DFT results

HSE06 predicts that the point defect Ag_i in wurtzite GaN (charge-state-specific ground-state geometry) (remark: not checked against measurements) has a change in charged-state formation energy at EF = VBM, q = +2, hydrostatic ΔV/V = -1.5% of 384 meV, a change in charged-state formation energy at EF = VBM, q = +2, hydrostatic ΔV/V = +1.5% of -371 meV, a ΔE_form (-2% biaxial strain, (001) plane, q = +2, EF at VBM) of 794 meV, a ΔE_form (+2% biaxial strain, (001) plane, q = +2, EF at VBM) of -509 meV, a ΔE_form (-1% strain, uniaxial stress ∥ [100], q = +2, EF at VBM, most stable orientation) of 200 meV and a ΔE_form (+1% strain, uniaxial stress ∥ [100], q = +2, EF at VBM, most stable orientation) of -67 meV.

HSE06 predicts that the O_i–O_i pair in bixbyite In2O3 (Ia-3, no. 206) (charge-state-specific ground-state geometry) (remark: not checked against measurements) has a ΔE^f (q = 0, hydrostatic, ΔV/V0 = -1.5%) of 271 meV, a ΔE^f (q = 0, hydrostatic, ΔV/V0 = +1.5%) of -262 meV, a ΔEf at -2% biaxial strain in the (001) plane, lowest-energy defect orientation, q = 0 of 320 meV, a ΔEf at +2% biaxial strain in the (001) plane, lowest-energy defect orientation, q = 0 of -392 meV, an E_form(ε = -1%) − E_form(ε = 0), uniaxial σ ∥ [110], q = 0, lowest-energy orientation of 18 meV and an E_form(ε = +1%) − E_form(ε = 0), uniaxial σ ∥ [110], q = 0, lowest-energy orientation of -115 meV.

HSE06 predicts that interstitial C in zinc-blende SiGe (F-43m) (an ordered alloy, in its lowest form at each charge) (remark: not checked against measurements) has a ΔE^f (q = 0, hydrostatic, ΔV/V0 = -1.5%) of 75 meV, a ΔE^f (q = 0, hydrostatic, ΔV/V0 = +1.5%) of -74 meV, a ΔEf at -2% biaxial strain in the (001) plane, lowest-energy defect orientation, q = 0 of -235 meV, a ΔEf at +2% biaxial strain in the (001) plane, lowest-energy defect orientation, q = 0 of -357 meV, an E_form(ε = -1%) − E_form(ε = 0), uniaxial σ ∥ [110], q = 0, lowest-energy orientation of -108 meV and an E_form(ε = +1%) − E_form(ε = 0), uniaxial σ ∥ [110], q = 0, lowest-energy orientation of -80 meV.

HSE06 predicts that Ta on Al's site in wurtzite AlN (P63mc) (in its lowest form at each charge) (remark: not checked against measurements) has a change in charged-state formation energy at EF = VBM, q = +2, hydrostatic ΔV/V = -1.5% of 129 meV, a change in charged-state formation energy at EF = VBM, q = +2, hydrostatic ΔV/V = +1.5% of -124 meV, a ΔE_form (-2% biaxial strain, (001) plane, q = +2, EF at VBM) of -1 meV, a ΔE_form (+2% biaxial strain, (001) plane, q = +2, EF at VBM) of 0 meV, a ΔE_form (-1% strain, uniaxial stress ∥ [100], q = +2, EF at VBM, most stable orientation) of -10 meV and a ΔE_form (+1% strain, uniaxial stress ∥ [100], q = +2, EF at VBM, most stable orientation) of 4 meV.

HSE06 predicts that the point defect Al_Ge in hexagonal GeO2 (charge-state-specific ground-state geometry) (remark: the supercell may bias an open shell's anisotropy; not checked against measurements) has a change in charged-state formation energy at EF = VBM, q = +1, hydrostatic ΔV/V = -1.5% of 15 meV, a change in charged-state formation energy at EF = VBM, q = +1, hydrostatic ΔV/V = +1.5% of -17 meV, a ΔE_form (-2% biaxial strain, (001) plane, q = +1, EF at VBM) of 28 meV, a ΔE_form (+2% biaxial strain, (001) plane, q = +1, EF at VBM) of -34 meV, a ΔE_form (-1% strain, uniaxial stress ∥ [100], q = +1, EF at VBM, most stable orientation) of 1 meV and a ΔE_form (+1% strain, uniaxial stress ∥ [100], q = +1, EF at VBM, most stable orientation) of -8 meV.

HSE06 predicts that P on S's site in zinc-blende ZnS (F-43m) (in its lowest form at each charge) (remark: not checked against measurements) has a change in charged-state formation energy at EF = VBM, q = +1, hydrostatic ΔV/V = -1.5% of 129 meV, a change in charged-state formation energy at EF = VBM, q = +1, hydrostatic ΔV/V = +1.5% of -132 meV, a strain-induced change in formation energy of the defect in charge state +1 with the Fermi level at the valence band maximum, most favourable orientation, (001) biaxial strain of -2% of 13 meV, a strain-induced change in formation energy of the defect in charge state +1 with the Fermi level at the valence band maximum, most favourable orientation, (001) biaxial strain of +2% of -137 meV, a ΔE_form (-1% strain, uniaxial stress ∥ [110], q = +1, EF at VBM, most stable orientation) of -1 meV and a ΔE_form (+1% strain, uniaxial stress ∥ [110], q = +1, EF at VBM, most stable orientation) of -36 meV.

HSE06 gives Co on Si's site in 4H-SiC (P63mc) (in its lowest form at each charge) (remark: not checked against measurements) a ΔE^f (q = 0, hydrostatic, ΔV/V0 = -1.5%) of 31 meV, a ΔE^f (q = 0, hydrostatic, ΔV/V0 = +1.5%) of -35 meV, a change in defect formation energy at -2% biaxial strain in the (001) plane for charge state 0 of -104 meV, a change in defect formation energy at +2% biaxial strain in the (001) plane for charge state 0 of 30 meV, an E_form(ε = -1%) − E_form(ε = 0), uniaxial σ ∥ [100], q = 0, lowest-energy orientation of -20 meV and an E_form(ε = +1%) − E_form(ε = 0), uniaxial σ ∥ [100], q = 0, lowest-energy orientation of 8 meV.

HSE06 gives the O_i–O_i pair in InGaZnO4 (P2/m, no. 10) (cation-ordered structure, lowest-energy configuration for each charge state) (remark: the pair may not be bound; not checked against measurements) a change in charged-state formation energy at EF = VBM, q = +2, hydrostatic ΔV/V = -1.5% of 421 meV, a change in charged-state formation energy at EF = VBM, q = +2, hydrostatic ΔV/V = +1.5% of -412 meV, a ΔE_form (-2% biaxial strain, (001) plane, q = +2, EF at VBM) of 286 meV, a ΔE_form (+2% biaxial strain, (001) plane, q = +2, EF at VBM) of -283 meV, a ΔEf (q = +2, EF = E_VBM) at -1% strain under uniaxial stress along [100] of 21 meV and a ΔEf (q = +2, EF = E_VBM) at +1% strain under uniaxial stress along [100] of -26 meV.

HSE06 predicts that N on Si's site next to interstitial F in diamond cubic Si (Fd-3m) (in its lowest form at each charge) has a ΔE^f (q = 0, hydrostatic, ΔV/V0 = -1.5%) of -94 meV and an E_form(ε = -1%) − E_form(ε = 0), uniaxial σ ∥ [110], q = 0, lowest-energy orientation of -146 meV.

HSE06 predicts that the Mg_Hf–Cu_i pair in monoclinic HfO2 (charge-state-specific ground-state geometry) (remark: not checked against measurements) has a change in charged-state formation energy at EF = VBM, q = -1, hydrostatic ΔV/V = -1.5% of 108 meV, a change in charged-state formation energy at EF = VBM, q = -1, hydrostatic ΔV/V = +1.5% of -99 meV, a ΔE_form (-2% biaxial strain, (001) plane, q = -1, EF at VBM) of 169 meV, a ΔE_form (+2% biaxial strain, (001) plane, q = -1, EF at VBM) of -162 meV, a ΔEf (q = -1, EF = E_VBM) at -1% strain under uniaxial stress along [100] of 73 meV and a ΔEf (q = -1, EF = E_VBM) at +1% strain under uniaxial stress along [100] of -71 meV.

HSE06 gives the Cu_Ga–O_As pair in zinc-blende GaAs (F-43m, no. 216) (charge-state-specific ground-state geometry) a ΔE^f (q = 0, hydrostatic, ΔV/V0 = -1.5%) of -138 meV, a ΔE^f (q = 0, hydrostatic, ΔV/V0 = +1.5%) of 127 meV, a ΔEf at -2% biaxial strain in the (001) plane, lowest-energy defect orientation, q = 0 of -314 meV, a ΔEf at +2% biaxial strain in the (001) plane, lowest-energy defect orientation, q = 0 of 107 meV, an E_form(ε = -1%) − E_form(ε = 0), uniaxial σ ∥ [110], q = 0, lowest-energy orientation of -128 meV and an E_form(ε = +1%) − E_form(ε = 0), uniaxial σ ∥ [110], q = 0, lowest-energy orientation of 2 meV.

HSE06 gives the point defect Au_i in β-Si3N4 (charge-state-specific ground-state geometry) (remark: the supercell may bias an open shell's anisotropy; not checked against measurements) a ΔE^f (q = 0, hydrostatic, ΔV/V0 = -1.5%) of 128 meV, a ΔE^f (q = 0, hydrostatic, ΔV/V0 = +1.5%) of -124 meV, a change in defect formation energy at -2% biaxial strain in the (001) plane for charge state 0 of 390 meV, a change in defect formation energy at +2% biaxial strain in the (001) plane for charge state 0 of -338 meV, a ΔE^f (q = 0, σ ∥ [100], ε = -1%) of 52 meV and a ΔE^f (q = 0, σ ∥ [100], ε = +1%) of -52 meV.

HSE06 predicts that the point defect Bi_Ti in anatase TiO2 (charge-state-specific ground-state geometry) (remark: not checked against measurements) has a change in charged-state formation energy at EF = VBM, q = -1, hydrostatic ΔV/V = -1.5% of 390 meV and a ΔEf (q = -1, EF = E_VBM) at -1% strain under uniaxial stress along [100] of 96 meV.

PBEsol predicts that the point defect Ti_W in body-centered cubic W (remark: this method missed its lab check) has a change in defect formation energy at -1.5% volumetric strain under hydrostatic deformation of -24 meV, a change in defect formation energy at +1.5% volumetric strain under hydrostatic deformation of 17 meV, a change in defect formation energy at -2% biaxial strain in the (110) plane of -56 meV, a change in defect formation energy at +2% biaxial strain in the (110) plane of 7 meV, a change in defect formation energy at -1% strain under uniaxial stress along [100] of -8 meV and a change in defect formation energy at +1% strain under uniaxial stress along [100] of 5 meV.

RPBE gives the point defect Cr_Co in α-Co (remark: this method missed its lab check) a change in defect formation energy at -1.5% volumetric strain under hydrostatic deformation of 6 meV, a change in defect formation energy at +1.5% volumetric strain under hydrostatic deformation of -9 meV, a change in defect formation energy at -2% biaxial strain in the (001) plane of 50 meV, a change in defect formation energy at +2% biaxial strain in the (001) plane of -66 meV, a change in defect formation energy at -1% strain under uniaxial stress along [100] of 9 meV and a change in defect formation energy at +1% strain under uniaxial stress along [100] of -7 meV.

HSE06 predicts that the point defect V_Hf in HfZrO4 (Pc, no. 7) (alloy with ordered site occupancies, energetically preferred defect structure taken separately for each charge) (remark: not checked against measurements) has a change in charged-state formation energy at EF = VBM, q = -4, hydrostatic ΔV/V = -1.5% of 217 meV, a change in charged-state formation energy at EF = VBM, q = -4, hydrostatic ΔV/V = +1.5% of -220 meV, a ΔE_form (-2% biaxial strain, (001) plane, q = -4, EF at VBM) of 175 meV, a ΔE_form (+2% biaxial strain, (001) plane, q = -4, EF at VBM) of -323 meV, a ΔEf (q = -4, EF = E_VBM) at -1% strain under uniaxial stress along [100] of -42 meV and a ΔEf (q = -4, EF = E_VBM) at +1% strain under uniaxial stress along [100] of 24 meV.